Computed values

At the DFT-PBEsol level, the band of the Ge-Si stretch of SiH bonded to two Cl and Ge (one mode per cell) at the reacting site after the step SiH2Cl2(g) → SiHCl2* + H* (at two bonded surface atoms (bare Ge and bare Ge)) on H/Si(110) (H-capped everywhere but the reacting site) (slab model with a cell area of 1.3 nm²) (remark: not checked against measurements; the product may have lower forms; rough, from few k-points) shows a per-cell infrared absorption intensity summed over x and y in the surface plane of 1.5 km/mol.
At the DFT-PBEsol level, the band of the C-H stretch of CH bonded to two C and Ru (5 modes per cell) at the reacting site before the step O-H* + O-Ru(C5H5)* → (O)2Ru* + CpH (earlier: RuCp2 binds at O-H and loses Cp as CpH) on a-SiO2 surface at a coverage of 4.1 OH/nm² (slab model with a cell area of 1.5 nm²) (remark: not checked against measurements; one small patch, and a learned potential made the glass; rough, from few k-points) shows a per-cell infrared absorption intensity summed over x and y in the surface plane of 2.0 km/mol.
At the r²SCAN+rVV10 level, the band of the in-plane vibration of H bonded to three Mo (the lower in wavenumber of 2 such; one mode per cell) at the reacting site after the step C5H5* → C5H4* + H* (earlier: Cp is adsorbed alone) on clean Mo(110) (slab model with a cell area of 1.1 nm²) (remark: not checked against measurements; the product may have lower forms) shows an integrated IR absorption intensity per cell, polarised along the surface normal of 0.3 km/mol.
At the rev-vdW-DF2 level, the band of the bend of OH bonded to Ga and In (the higher in wavenumber of 2 such; one mode per cell) at the reacting site after the step O-H* + O-MoO2Cl* → (O)2MoO2* + HCl (earlier: MoO2Cl2 binds at O-H and loses Cl as HCl) on a-InGaZnO4 surface at a coverage of 6.9 OH/nm² (slab model with a cell area of 1.2 nm²) (remark: not checked against measurements; one small patch, and a learned potential made the glass; the product may have lower forms) shows an integrated IR absorption intensity per cell, polarised along the surface normal of 2.9 km/mol.